{"formula": "Ir(CO)⁻ + CO⁺ ion-pair channel of gas-phase Ir(CO)₂ under electron impact", "xc": "CCSD(T)//ωB97X-D3(BJ)", "remark": "not checked against measurements; includes a large, rough spin-orbit shift", "thermodynamic energy threshold E_thr at 0 K [eV]": 14.48}
{"formula": "bond scission of adsorbed W(CH₃)₂ that gives W(CH₂)(CH₃)* and H* on tungsten (110)", "xc": "r²SCAN+rVV10//rev-vdW-DF2", "remark": "the same calculation in rev-vdW-DF2 missed its lab check", "E_a from the adsorbed reactant [eV]": 0.43}
{"formula": "monoclinic hafnium(IV) oxide", "case": "F_O–Fᵢ, charge state +1, total spin 1/2, O site with CN = 3 (avg. O–Hf 2.08 Å), point group ≈ C1", "xc": "HSE", "remark": "a lower, rearranged state exists", "spin population summed over all F atoms [electrons]": 0.08, "spin population summed over all Hf atoms [electrons]": -0.02, "spin population summed over all O atoms [electrons]": 0.95}
{"formula": "reaction MoF* + H* → Mo* + HF* on Si-terminated hexagonal MoSi2(10-11)", "xc": "harmonic transition-state theory on rev-vdW-DF2", "remark": "this method missed its lab check on barriers; the saddle is only one stage's, and another may be higher; DFT didn't follow the whole path", "common logarithm of the rate constant of the forward reaction in s⁻¹ per site, at 200 °C and unit coverages": -8.7, "common logarithm of the rate constant of the forward reaction in s⁻¹ per site, at 300 °C and unit coverages": -4.6, "common logarithm of the rate constant of the forward reaction in s⁻¹ per site, at 400 °C and unit coverages": -1.8, "log10 of the reverse reaction rate per site in s⁻¹ at unit coverages and 300 °C": 12.1}
{"formula": "fluorine incorporated in place of oxygen in an amorphous In-Zn-O network (In-to-Zn ratio of 1 to 2)", "case": "O site originally coordinated by four Zn atoms at 1.88, 1.92, 1.94 and 2.12 Å", "xc": "HSE06 (relaxed in HSE06)", "remark": "a learned potential made the glass; not checked against measurements; one site in one model", "ΔE for filling V_O with ½F₂ (q = 0 → +1, E_F = E_CBM, negative if favorable) [eV]": -4.62, "ΔE for filling V_O with ½F₂ (q = +2 → +1, E_F = E_CBM, negative if favorable) [eV]": -3.87}
{"formula": "rhombohedral MgZr₂", "sg": "R3̄m, #166", "xc": "PBEsol + Boltzmann transport with electron-phonon scattering", "remark": "the same calculation in r2SCAN missed its lab check", "electrical resistivity due to phonon scattering at 295 K, current along a [μΩ cm]": 42.2, "c-axis phonon-limited resistivity at 295 K [μΩ cm]": 70.4, "resistivity due to phonon scattering at T = 295 K (1/σ_avg, with σ averaged over directions) [μΩ cm]": 48.7, "electron mean free path λ at 295 K, from the ρλ product and the phonon-limited resistivity [nm]": 3.66}
{"formula": "lone Sr adatom on a suspended h-BN sheet, one layer thick, with a tetravacancy of one N and its three neighbours, its 6 edge atoms replaced by O", "xc": "RPBE on r²SCAN+rVV10 geometries", "remark": "the same calculation in r2SCAN+rVV10 missed its lab check", "maximum binding energy over all sites, relative to the free atom (positive = bound) [eV]": 0.14, "most favourable site energy, adatom on the perfect sheet taken as zero [eV]": -0.27}
{"formula": "B1 magnesium monoxide", "case": "vacancy-mediated fluorine diffusion on the oxygen sublattice, path: the lowest for long-range travel, charge +1", "xc": "GGA-PBEsol", "remark": "not checked against measurements", "migration energy barrier [eV]": 3.75}
{"formula": "Si₀.₅Ge₀.₅(100)(2×1) at 1 ML H coverage (one H on each dimer atom)", "case": "reaction Si2H6 → SiH2(SiH3)* + H* (opening one of the surface's Si-Ge bonds), cell footprint 1.22 nm², gas pressure set to 10 Pa", "xc": "transition-state theory on ωB97M-V//r²SCAN+rVV10", "remark": "r2SCAN+rVV10 missed its lab check on sticking probabilities; one random arrangement of the alloy; with estimated vibrations", "Arrhenius activation energy of the reaction from the adsorbed state at 250 °C [eV]": 2.19, "log10 k_fwd (k_fwd in s⁻¹, adsorbed reactant) at 250 °C": -8.3, "base-10 logarithm of the reverse rate coefficient in s⁻¹ at 250 °C": -8.3, "log10 of the reaction probability at 250 °C": -20.1}
{"formula": "clean Si(001)-2×1", "case": "reaction NH3(g) → NH2* + H* (dissociative adsorption) at neighbouring atoms of two dimers in one row (bare Si and bare Si), 2.36 nm² cell", "xc": "HSE06-D3(BJ)//r²SCAN+rVV10", "remark": "not checked against measurements; the path was followed in a higher electronic state", "energy of the product relative to the separated reactants [eV]": -2.03}
{"formula": "cubic GaAs (gallium monoarsenide)", "sg": "F4̄3m, #216", "case": "interstitial Li at the (111) extrinsic stacking fault, +1 charge state, referenced to its preferred bulk site on the energetically favored side of the polar fault", "xc": "HSE06 on r²SCAN geometries (VASP)", "remark": "not checked against measurements; uncertain by about 0.005 eV from the potential step across the fault", "relative energy of the site coordinated by 4 As, 0.4 Å from the fault centre towards the cation-terminated face [eV]": -0.022}
{"formula": "non-crystalline Si₃N₄ with 4.3 surface NH₂ and 4.3 surface NH per square nanometer", "case": "reaction [C11H19O2]* + Ru(EtCp)2 → EtCp* + [C11H19O2]Ru(EtCp) (Ru(EtCp)2 = bis(ethylcyclopentadienyl)ruthenium) at a full inhibitor layer of 2,2,6,6-tetramethyl-3,5-heptanedione (enol) (bound by Hthd + NH2* → C11H19O2* + NH3; 1.7 per nm²), less one molecule per cell,, cell footprint 1.16 nm², gas pressure set to 10 Pa", "xc": "transition-state theory on optB88-vdW//r²SCAN+rVV10", "remark": "not checked against measurements; crowded by its periodic images; from a constrained structure, not a true saddle; its edge-sharing tetrahedra may be unusually reactive; one patch of a glass that a learned potential made; the reference layer relaxed to a lower form; the slab has a lower form; with estimated vibrations", "log10 k_fwd (k_fwd in s⁻¹, adsorbed reactant) at 250 °C": -56.4}
{"formula": "amorphous In-Ga-Zn oxide (In:Ga:Zn = 1:3:2)", "case": "O atom (neighbours Ga at 1.87 Å (which has 4 O), Zn at 1.97 Å (4 O), In at 2.08 Å (4 O), Zn at 2.37 Å (5 O); 5.29 Å from the defect) at an O vacancy holding one H (charge 0; as H on metal; the missing O was bonded to 2 Ga and 1 Zn; nearest metals Ga at 1.9 Å, Zn at 1.9 Å, Ga at 2.5 Å, Ga at 3.2 Å and In at 3.4 Å)", "xc": "r²SCAN", "remark": "a learned potential made the glass; this form is never the stable one in HSE06", "s-like net spin within the atom's PAW radius [electrons]": 0.008, "p contribution to the atom's net spin in its projector augmented-wave (PAW) sphere [electrons]": 0.071}
{"formula": "isolated neutral Ni–In atom pair", "case": "lowest-energy spin-unrestricted solution found", "xc": "scalar-relativistic PBE0", "remark": "unlike r2SCAN's", "N_α − N_β at R = 0.35 Å": 1, "N_α − N_β at R = 0.5 Å": 1}
{"formula": "orthorhombic Cu₃Al", "sg": "Pmmn, #59", "case": "substrate-free layer, 0.21 nm thick, parallel to the (100) plane, a < b, 1 atomic layer thick, transport along [010] at 300 K", "xc": "PBEsol on rescaled r²SCAN geometries", "remark": "not checked against measurements", "ballistic conductance per unit width [G₀/nm]": 3.78, "ballistic conductance per unit cross-sectional area [×10¹⁵ S/m²]": 1.40, "area-normalized ballistic conductance relative to bulk": 1.46, "σ/σ_bulk in the constant relaxation time approximation with τ = τ_bulk": 1.42}
{"formula": "reaction Al(hfac)I2* → AlI2* + hfac* on Al-terminated θ-CuAl2(001)", "case": "hfac: hexafluoroacetylacetonate", "xc": "harmonic transition-state theory on optB88-vdW//rev-vdW-DF2", "remark": "the same calculation in rev-vdW-DF2 missed its lab check on barriers; an adsorbate has partly split", "log₁₀ of the forward rate constant k_f (s⁻¹) at 200 °C": 5.9, "log₁₀ of the forward rate constant k_f (s⁻¹) at 300 °C": 7.1, "log₁₀ of the forward rate constant k_f (s⁻¹) at 400 °C": 8.0}
{"formula": "Mn at the Cu/TiN coincidence phase boundary with (111) planes facing each other and Ti-terminated TiN", "case": "solute on an Cu site 1.1 Å from the interface, one per 0.66 nm², 4:3 cell match, 30° rotation, TiN strain -2.4% and -2.4%", "xc": "r²SCAN", "remark": "not checked against measurements; an idealized interface, with no sites tried inside the TiN", "E_seg relative to a substitutional site in bulk Cu (negative if bound) [eV]": 0.07}
{"formula": "amorphous Ga-Zn-O with Ga:Zn = 1:5", "case": "Ga atom (neighbours O at 1.79, 1.83 and 1.93 Å; nearest metal Zn at 2.82 Å; 1.78 Å from the defect) with the most spin in its sphere at an O vacancy (charge +1; the missing O was bonded to 1 Ga and 2 Zn; nearest metals Ga at 1.8 Å, Zn at 1.8 Å, Zn at 1.8 Å, Zn at 3.1 Å and Zn at 3.4 Å)", "xc": "r²SCAN", "remark": "a learned potential made the glass; this form is never the stable one in HSE06", "s-like net spin within the atom's PAW radius [electrons]": 0.052, "p contribution to the atom's net spin in its projector augmented-wave (PAW) sphere [electrons]": 0.065, "d spin density integrated over the atom's PAW sphere [electrons]": 0.013}
{"formula": "Pd2Si", "sg": "P-62m", "case": "H migration by the interstitial mechanism, at the highest saddle for diffusion within the (001) plane, H next to 3 Pd and 2 Si", "xc": "r²SCAN", "energy ħω of the lower of the two H modes transverse to the diffusion path (frozen lattice) [meV]": 57, "vibrational quantum of H for the higher of two modes orthogonal to the reaction coordinate (rigid host) [meV]": 75}
{"formula": "tetragonal LaCuSb₂", "sg": "P4/nmm, #129", "case": "relaxed using the r2SCAN functional", "xc": "r²SCAN", "remark": "without dispersion, so weakly bound layers or chains may lie too far apart", "ballistic conductance per unit area across the (001) plane [×10¹⁵ S/m²]": 0.103, "ballistic conductance per unit area across the (100) plane [×10¹⁵ S/m²]": 0.449, "ballistic conductance per unit area across the (110) plane [×10¹⁵ S/m²]": 0.391, "ballistic conductance per unit area across the (101) plane [×10¹⁵ S/m²]": 0.418, "ballistic conductance per unit area across the (111) plane [×10¹⁵ S/m²]": 0.377}
{"formula": "the aqueous equilibrium [CuO(H2O)4]⁺ ⇌ [Cu(OH)3(H2O)] + H2O + H⁺", "xc": "r²SCAN-D4/SMD//B3LYP-D4 with no outer waters and a literature proton hydration energy", "remark": "the same calculation in ωB97M-V/SMD missed its lab check; the method's mean absolute error on like measurements is 4.0 log units", "−log₁₀ K_a (T = 25 °C)": -8.1}
{"formula": "a-InGaZnO (In:Ga:Zn = 4:2:3)", "case": "32 In atoms, undefected host, quenched structure no. 5", "xc": "r²SCAN", "remark": "such values missed their lab check, which had only other elements; a learned potential made the glass", "average absolute nuclear quadrupole coupling constant C_Q of ¹¹⁵In across all sites [MHz]": 199, "average absolute nuclear quadrupole coupling constant (C_Q) of ¹¹⁵In for the 15 sites with 5-fold oxygen coordination [MHz]": 210, "average absolute nuclear quadrupole coupling constant (C_Q) of ¹¹⁵In for the 16 sites with 6-fold oxygen coordination [MHz]": 180}
{"formula": "Cl substitutional at the Se site of freestanding single-layer 1T-ZrSe₂", "xc": "r²SCAN+rVV10", "remark": "depends on the cell's size; a lower bound, as the guest's own compounds aren't counted; not checked against measurements", "neutral dopant formation energy in Zr-rich conditions with Cl₂(g) as the Cl reference [eV]": -3.09, "neutral dopant formation energy in Se-rich conditions with Cl₂(g) as the Cl reference [eV]": -0.85}
{"formula": "methyl-terminated amorphous SiO₂ with residual OH (2.8 Si-CH₃ and 1.4 OH per nm²), a model of SiOCH", "case": "reaction O-H* + Ru(tmm)(CO)3 → O-Ru(CO)3(tmm·H)* (Ru(tmm)(CO)3 = tricarbonyl(trimethylenemethane)ruthenium) at a full inhibitor layer of butyltrihydroxysilane (bound by Si(nBu)(OH)3 → SiC4H11O3* + H*; 2.8 per nm²), less one molecule per cell,, cell footprint 1.45 nm², gas pressure set to 10 Pa", "xc": "transition-state theory on r²SCAN+rVV10", "remark": "not checked against measurements; a higher saddle may lie on the way; a surface atom is drawn up, over an unknown barrier; an unconfirmed saddle; one patch of a glass that a learned potential made; the slab may have a lower form; with estimated vibrations", "Arrhenius activation energy of the reaction from the adsorbed state at 250 °C [eV]": 1.76, "log10 of the prefactor of the reaction from the adsorbed state in s⁻¹ at 250 °C": 13.1, "log10 k_fwd (k_fwd in s⁻¹, adsorbed reactant) at 250 °C": -3.9, "base-10 logarithm of the reverse rate coefficient in s⁻¹ at 250 °C": 1.7, "base-10 logarithm of the per-site forward rate in s⁻¹ at 250 °C, assuming no reverse reaction": -10.5}